Computed values

DFT-PBEsol predicts that a (11-20) slab of barium zirconium sulfide (BaZrS₃) (P3m1, #156) (4.5-Å-thick slab) has an average nearest-neighbor distance of 2.492 Å, a geometric slab thickness excluding atomic radii of 4.744 Å and a minimum nearest-neighbour distance of 2.305 Å.
PBE+D3(BJ) predicts that a sheet of vulcanite (copper monotelluride) (2 monolayers) has an average nearest-neighbor distance of 2.593 Å, a vertical height h between the lowest and highest atoms of 10.80 Å and an avg. interlayer spacing of 6.860 Å.
DFT (LDA) predicts that a (001) slab of silver pertechnetate (AgTcO₄) (I4₁/a, #88) (8.3-Å-thick slab) has an average nearest-neighbor distance of 1.826 Å, a geometric slab thickness excluding atomic radii of 7.486 Å and a minimum nearest-neighbour distance of 1.702 Å.
DFT-PBEsol gives the (111) surface of Pd (Fm-3m) (9.0 Å film) an average nearest-neighbor distance of 2.733 Å, a geometric slab thickness excluding atomic radii of 6.710 Å and a minimum nearest-neighbour distance of 2.728 Å.